formula; theory; remark; single-path rate of adatom descent at the step via the hopping mechanism at 25 °C [s⁻¹]; single-path rate of adatom descent at the step via the hopping mechanism at 100 °C [s⁻¹]; single-path rate of adatom descent at the step via the hopping mechanism at 250 °C [s⁻¹]; single-path rate of adatom descent at the step via the hopping mechanism at 400 °C [s⁻¹]
adsorbed Ta monomer at a type-B step (triangular microfacet) on Cu(111); transition-state theory on r²SCAN+rVV10; "this method missed its lab check on barriers; the adatom is metastable, as it's lower once it enters or rearranges the surface; functionals disagree on its spin"; 4.3e-06; 0.014; 150; 25000